| crystal | symmetry | system | theory | remark | result |
|---|---|---|---|---|---|
| hexagonal TiMnPb | P63/mmc, No. 194 | - | rev-vdW-DF2 | doubtful | magnetic moment 0.75 μB/atom |
| orthorhombic YGa | Cmcm, No. 63 | - | HSE06 hybrid DFT | - | density of states within about 0.2 eV of the Fermi level 0.615 states/eV per atom; mean Fermi velocity 3.476 10⁵ m/s |
| monoclinic BeZn3Te3S | Cm, No. 8 | - | r2SCAN meta-GGA | - | formation energy -0.63 eV/atom |
| tetragonal HfTiNbN3 | I4mm, No. 107 | at 3 GPa | SevenNet-0 (machine-learned potential) | - | volume 10.9 Å³/atom |
| tetragonal ordered Rb0.5K0.5MgSb | P4mm, No. 99 | - | vdW-DF2 | - | volume 35.0 Å³/atom |
| tetragonal Sc3Ru2Ni | P4/mmm, No. 123 | - | HSE06 hybrid DFT | - | density of states within about 0.4 eV of the Fermi level 0.372 states/eV per atom |
| monoclinic In4AlGaN6 | Pm, No. 6 | -1% uniaxial strain along [100] | PET-OMat-S (machine-learned potential) | - | volume 14.3 Å³/atom |
| cubic ZrRuNiAl | F-43m, No. 216 | - | DFT-LDA | - | volume 14.3 Å³/atom |
| rhombohedral SrNiAuCd | R3m, No. 160 | on the lattice of SrNiAuZn | OFR2 | - | density of states within about 0.2 eV of the Fermi level 0.385 states/eV per atom; mean Fermi velocity 5.569 10⁵ m/s |
| trigonal CsNaPH | P3m1, No. 156 | at 3 GPa | DFT (PBEsol) | - | static dielectric constant 9.3 |
| tetragonal Sc3AgIn2 | P4/mmm, No. 123 | - | DFT (PBEsol) | without LO-TO splitting | highest zone-center phonon 210 cm-1 |
| tetragonal MgIrGa | I4mm, No. 107 | -1% biaxial strain in the (001) plane | DFT (PBEsol) | - | density of states within about 0.2 eV of the Fermi level 0.364 states/eV per atom; mean Fermi velocity 3.346 10⁵ m/s; energy relative to the unstrained cell 1.957 meV/atom; mean in-plane stress, positive in tension -2.190 GPa |